1. a-InGaZnO4 cooled at a rate of 3 × 10¹² K/s, O atom (bonded to 1 In, 2 Ga and 1 Zn; 3.57 Å from the defect) at an O vacancy (charge 0; the missing O was bonded to 1 In, 1 Ga and 2 Zn; nearest metals Zn at 1.4 Å, Zn at 1.7 Å, In at 2.3 Å, Ga at 2.7 Å and Ga at 3.1 Å): HSE06 on r2SCAN geometries (remark: such values missed their lab check; a learned potential made the glass; includes a lasting rearrangement of the glass) NQCC C_Q for ¹⁷O 3.63 MHz